compound, functional, result
hexagonal Al5C3N(0001)/orthorhombic phosphorus(010) stack, r2SCAN+rVV10, ideal work of separation (W_sep) 0.502 J/m^2; shortest nearest-neighbour distance across the interface 2.68 Å; interface dipole -0.186 eV
orthorhombic antiperovskite Sr3SiO(010)/silicon carbide (100) (F-43m) interface, r2SCAN+rVV10 with HSE06 band edges, hole barrier from the film into the substrate 1.47 eV; electron barrier from the substrate into the film -0.0754 eV